{"formula": "AlRhO2", "sg": "P63/mmc", "xc": "DFT-r2SCAN", "mean spins with what they induce (Rh) [μB]": 0.36}
{"formula": "Nd2O5Os", "sg": "I4/m", "xc": "DFT-r2SCAN", "electron mass (in the ab plane) [m_e]": 24, "electron mass (along c) [m_e]": 0.32}
{"formula": "O2Y", "sg": "P-1", "xc": "DFT-r2SCAN", "electron mass (at 11° from [1−10]) [m_e]": 4.0, "electron mass (at 12° from [11−1]) [m_e]": 4.7, "electron mass (at 12° from [111]) [m_e]": 8.4}
{"formula": "F6ThTl2", "sg": "P-62m", "xc": "DFT-r2SCAN", "electron density of states mass [m_e]": 0.74, "effective density of conduction states at 300 K [per cm³]": 1.6e+19, "distance to the next conduction band [eV]": 1.42, "hole mass [m_e]": 2.5, "hole density of states mass [m_e]": 6.4, "effective density of valence states at 300 K [per cm³]": 4.1e+20}
{"formula": "HgAl2Te3Se", "sg": "P1", "xc": "r²SCAN+rVV10", "mean Bader basin volume (Hg) [Å³]": 28.1, "mean Bader basin volume (Al) [Å³]": 8.0, "mean Bader basin volume (Te) [Å³]": 44.0, "mean Bader basin volume (Se) [Å³]": 37.8}
{"formula": "La3IrIn", "sg": "Cmmm", "xc": "DFT-r2SCAN", "electrons per atom (filled shells, La 5d)": 2.2, "band centre from the Fermi level (filled shells, La 5d) [eV]": -1.95, "electrons per atom (filled shells, La 4f)": 0.2, "band centre from the Fermi level (filled shells, La 4f) [eV]": -1.79, "electrons per atom (filled shells, Ir 5d)": 7.9, "band centre from the Fermi level (filled shells, Ir 5d) [eV]": -2.90}
{"formula": "F4GeSr", "sg": "P4/nmm", "xc": "r²SCAN+rVV10", "hole mass (in the ab plane) [m_e]": 2.3}
{"formula": "BaCu4O8SrY", "sg": "Amm2", "xc": "DFT-r2SCAN", "largest spin moment within a sphere [μB]": 0.47}